Calculated properties

When Fe2CuPdN in P4/mmm is calculated with GGA-PBE (remark: doubtful: the cell and its end members may not have kept one structure), the mixing energy relative to Cu3PdN and Fe3PdN in the Pm-3m structure is 24.27 meV per atom.